At the BEEF-vdW level, AlIn3ScTe6Y (space group P1) (remark: doubtful: it includes the strain energy of another functional's geometry) shows a total energy minus that of the C2 configuration in which 40% of pairs are unlike of 10.97 meV/atom.